When a surface Hf atom (bonded to 3 O and 4 F, and to F of the adsorbate; 2.2 Å below the adsorbate-free surface's top heavy atom) beside reacted F2 (split into 2 × F (on Hf)) on fluorinated monoclinic HfO2(-111) surface (18.3 F/nm²) (adsorbate coverage of 0.76 per nm²) is calculated with HSE06 ΔSCF on r2SCAN+rVV10 geometries (remark: its lab check passed, but had no case like this; the surface is metastable, as it has a lower form; its calibration, in a metal, may not carry over; other products may be lower; less sure for a transition metal in a compound), the Hf 4f7/2 BE (vs. E_vac of the adsorbate-free surface, one-point calibration to experiment) is 25.20 eV.
We ran HSE06 ΔSCF on r2SCAN+rVV10 geometries on a Hf atom (in Cl3H2Hf2O3; bonded to 3 O, and to 2 O of the surface) of the adsorbed product of the step Hf-O-H* + HfCl4 → Hf-O-HfCl3* + HCl (earlier: HfCl4 binds at O-H and loses Cl as HCl, then H2O replaces the grafted group's Cl with OH, releasing HCl (three times)) on (101) surface of α-cristobalite SiO2 with a single-silanol density of 4.9 nm⁻² (adsorbate coverage of 0.61 per nm²) (remark: its lab check passed, but had no case like this; its calibration, in a metal, may not carry over; the product may have lower forms; less sure for a transition metal in a compound) and found that its Hf 4f7/2 BE (vs. E_vac of the adsorbate-free surface, one-point calibration to experiment) is 23.12 eV.
We ran r2SCAN ΔSCF on r2SCAN+rVV10 geometries on a Hf atom (in ClH7HfN3Si; bonded to 3 N, and to 4 N of the surface) of the adsorbed product of the step Hf-N-H* + SiH2Cl2 → Hf-N-SiH2Cl* + HCl (earlier: HfCl4 binds at N-H and loses Cl as HCl, then NH3 replaces the grafted group's Cl with NH2, releasing HCl (three times)) on NH2- and NH-covered beta-phase Si3N4(0001) (6.0 and 6.0 per nm², respectively) (adsorbate coverage of 0.67 per nm²) (remark: its lab check passed, but had no case like this; its calibration, in a metal, may not carry over; the product may have lower forms; less sure for a transition metal in a compound) and found that its Hf 4f7/2 BE (vs. E_vac of the adsorbate-free surface, one-point calibration to experiment) is 19.35 eV.
When a Hf atom (in Cl3Hf; bonded to 3 Cl, and to Si of the surface) of the adsorbed product of the step Si-H* + HfCl4 → Si-HfCl3* + HCl on dimerized Si(100) (2×1) with a monolayer of H, one on each dimer atom (adsorbate coverage of 0.85 per nm²) is calculated with PBEsol ΔSCF on r2SCAN+rVV10 geometries (remark: its lab check passed, but had no case like this; its calibration, in a metal, may not carry over; the product may have lower forms; less sure, as electrons probably drifted into a level that the hole pulls down; less sure for a transition metal in a compound), the Hf 4f7/2 BE (vs. E_vac of the adsorbate-free surface, one-point calibration to experiment) is 21.30 eV.
When a Hf atom (bonded to 3 N and 5 C) of gaseous (cyclopentadienyl)tris(dimethylamido)hafnium (HfCp(NMe2)3) (free gas-phase molecule) is calculated with RPBE ΔSCF on r2SCAN+rVV10 geometries (remark: its lab check passed, but lacked some of these elements; its calibration, in a metal, may not carry over; less sure for a transition metal in a compound), the hafnium 4f7/2 ionisation energy referred to the vacuum level and calibrated against one measured line is 20.24 eV.
We ran RPBE ΔSCF on r2SCAN+rVV10 geometries on a Hf atom (in C8H23HfN4; bonded to 4 N) of reacted Hf(NMe2)4 (split into C8H23HfN4 (on W) and H (on W)) on bare W(110) surface (adsorbate coverage of 0.88 per nm²) (remark: its lab check passed, but had no case like this; its calibration, in a metal, may not carry over; other products may be lower; less sure for a transition metal in a compound) and found that its Hf 4f7/2 XPS peak position on a Fermi-referenced binding-energy scale calibrated with one measured line is 15.05 eV.
We ran PBEsol ΔSCF on r2SCAN+rVV10 geometries on a Hf atom (bonded to 4 I, and to O and 2 Ru of the surface) of intact adsorbed HfI4 on Ru(0001), with a quarter layer of O in hcp hollows (2×2) (coverage 0.99 per nm²) (remark: its lab check passed, but had no case like this; partly dissociated, with a bond stretched by over 18%; its calibration, in a metal, may not carry over; a bond of the surface opens; less sure for a transition metal in a compound) and found that its Hf 4f7/2 XPS peak position on a Fermi-referenced binding-energy scale calibrated with one measured line is 15.35 eV.
We ran PBEsol ΔSCF on r2SCAN+rVV10 geometries on a Hf atom (in Cl2Hf; bonded to 2 Cl, and to N of the surface) of the adsorbed product of the step HfCl3* → HfCl2* + Cl* (earlier: HfCl4 dissociates at its bond to Cl) on bare TiN(100) (coverage 0.86 per nm²) (remark: its lab check passed, but had no case like this; its calibration, in a metal, may not carry over; the product may have lower forms; less sure for a transition metal in a compound) and found that its Hf 4f7/2 XPS peak position on a Fermi-referenced binding-energy scale calibrated with one measured line is 15.04 eV.
When a Hf atom (in C6H18HfN3; bonded to 3 N, and to 3 O of the surface) of the adsorbed product of the step Hf(NMe2)4 → Hf(NMe2)3* + NMe2* on bare rutile TiO2(110) (coverage 0.87 per nm²) is calculated with PBEsol ΔSCF on r2SCAN+rVV10 geometries (remark: its lab check passed, but had no case like this; its calibration, in a metal, may not carry over; the product may have lower forms; less sure for a transition metal in a compound), the Hf 4f7/2 BE (vs. E_vac of the adsorbate-free surface, one-point calibration to experiment) is 21.29 eV.
We ran r2SCAN ΔSCF on r2SCAN+rVV10 geometries on a Hf atom (in C9H24HfN3; bonded to 3 N, and to 3 O of the surface) of the adsorbed product of the step Hf(NEtMe)4 → Hf(NEtMe)3* + NEtMe* on clean (0001) face of Al2O3 in the alpha phase (adsorbate coverage of 0.73 per nm²) (remark: its lab check passed, but had no case like this; its calibration, in a metal, may not carry over; the product may have lower forms; less sure, as electrons probably drifted into a level that the hole pulls down; less sure for a transition metal in a compound) and found that its Hf 4f7/2 BE (vs. E_vac of the adsorbate-free surface, one-point calibration to experiment) is 21.65 eV.